Computed values

1. P6_3mc GaN with a substitutional Cl_N concentration of 6.1×10²⁰ cm⁻³ (1.39% of N sites), neutral dopants in a periodic supercell, undoped r2SCAN lattice parameters, without SOC: DFT (r2SCAN) (remark: not checked against measurements) Fermi level relative to the conduction band minimum 1.334 eV
2. heavily selenium-doped AlP (F-43m, 1.5×10²¹ dopant atoms/cm³ on 6.25% of the phosphorus sites), neutral dopants in a periodic supercell, undoped r2SCAN lattice parameters, without SOC: HSE06 on r2SCAN geometries (remark: not checked against measurements) Fermi level relative to the conduction band minimum 0.514 eV
3. heavily sulfur-doped BAs (F-43m, 1.1×10²¹ dopant atoms/cm³ on 3.12% of the arsenic sites), neutral dopants in a periodic supercell, undoped r2SCAN lattice parameters, without SOC: LAK on r2SCAN geometries (remark: not checked against measurements) Fermi level relative to the conduction band minimum 0.271 eV
4. P6_3mc ZnO with a substitutional Ta_Zn concentration of 5.9×10²⁰ cm⁻³ (1.39% of Zn sites), periodic doping, neutral charge state, lattice vectors held at pristine r2SCAN values, 3m symmetry at the dopant, SOC off: LAK on r2SCAN geometries (remark: not checked against measurements; another form is close in energy, and other methods may prefer it) E$_F$ − E$_C$ (undoped host with the same number of electrons in jellium) 0.836 eV
5. P6_3mc InN with a substitutional C_In concentration of 8.9×10²⁰ cm⁻³ (2.78% of In sites), neutral dopant array, unrelaxed cell (undoped r2SCAN lattice), site symmetry m, SOC off: TASK on r2SCAN geometries (remark: not checked against measurements) E$_F$ − E$_C$ (undoped host with the same number of electrons in jellium) 1.546 eV
6. AlAs (space group F-43m) doped with 6.8×10²⁰ cm⁻³ Si occupying 3.12% of the Al sublattice, neutral dopants in a periodic supercell, undoped r2SCAN lattice parameters, without SOC: HSE06 on r2SCAN geometries (remark: not checked against measurements) E$_F$ − E$_C$ (undoped host with the same number of electrons in jellium) 0.344 eV
7. Cl_O-doped Zn$_2$SnO$_4$ (P$_{4122}$) at 3.12% site fraction, 1.5×10²¹ Cl/cm³, supercell with periodic neutral dopants, first shell 3 Zn and 1 Sn, lattice vectors of the undoped host (r2SCAN), local symmetry 1, scalar-relativistic (no SOC): DFT (r2SCAN) (remark: not checked against measurements) E$_F$ − E$_C$ (undoped host with the same number of electrons in jellium) 1.388 eV
8. cubic SrTiO$_3$ (Pm-3m) with Nb/(Nb+Ti) = 6.25% (1.0×10²¹ cm⁻³), neutral dopants in a periodic supercell, undoped r2SCAN lattice parameters, without SOC: HSE06 on r2SCAN geometries (remark: not checked against measurements; forms that distort the whole host were lower) E$_F$ − E$_C$ (undoped host with the same number of electrons in jellium) 0.178 eV
9. Cl-doped HfS$_2$ (P3̅m1), 1.04% Cl_S, 3.1×10²⁰ cm⁻³, non-SOC calculation, bulk layered phase, ordered array of charge-neutral dopants, undoped lattice constants from r2SCAN+rVV10: r2SCAN on r2SCAN+rVV10 geometries (remark: not checked against measurements) E$_F$ − E$_C$ (rigid-band approximation, undoped host at the same electron concentration) 0.075 eV, rigid-band DOS at E$_F$ of the host at the same n-type carrier concentration 6.8e+21 per eV per cm³
10. hexagonal wurtzite CdSe (P6₃mc) containing 4.9×10²⁰ Al per cm³ on Cd sites, 2.78% of them, neutral dopant repeated periodically, cell clamped at the dopant-free r2SCAN+rVV10 lattice, SO coupling ignored: TASK on r2SCAN geometries (remark: not checked against measurements) Fermi level relative to the conduction band minimum 0.948 eV
11. Ga_Zn-doped Zn$_2$SnO$_4$ (P$_{4122}$) at 6.25% site fraction, 1.5×10²¹ Ga/cm³, neutral dopant in a periodic supercell, site coordinated by 6 O, undoped r2SCAN lattice parameters, site symmetry 2, without SOC: TASK on r2SCAN geometries (remark: not checked against measurements; another form is close in energy, and other methods may prefer it) E$_F$ − E$_C$ (undoped host with the same number of electrons in jellium) 1.301 eV
12. CdTe (F-43m) with Al on 3.12% of the Cd sites (4.5×10²⁰ cm⁻³), periodic array of neutral dopants, at the undoped r2SCAN+rVV10 lattice, no spin-orbit coupling: LAK on r2SCAN geometries (remark: not checked against measurements) E$_F$ − E$_C$ (rigid-band approximation, undoped host at the same electron concentration) 0.967 eV, rigid-band DOS at E$_F$ of the host at the same n-type carrier concentration 2e+21 per eV per cm³